Within HSE06, a near-interface Ge2O≡Ge• center with added Cl in GeO2/Ge(001) (depth in Ge = 0.8 Å, relative to interface 1) (remark: one site in one model; shallow levels aren't counted; a lower structure may be missing) is found to have a charge state stable for all Fermi levels in the Ge band gap of 0.00 e.